Calculated properties

When orthorhombic CoNi₃RuSi₁₀ (Imm2) is calculated with DFT (r2SCAN), the mean distance from Ru to its 8 nearest neighbours is 2.414 Å. When monoclinic CoNiRuSi₈V (Cm) is calculated with DFT-PBE, the mean distance from Ru to its 8 nearest neighbours is 2.502 Å and the mean distance from V to its 8 nearest neighbours is 2.514 Å.